## Si-terminated TiSi(210) (lattice constants b < c < a) with adsorbed TiI
rev-vdW-DF2 results
remark: this method missed its lab check
formation energy (against Ti(s), HI(g) and H2(g)): -1.48 eV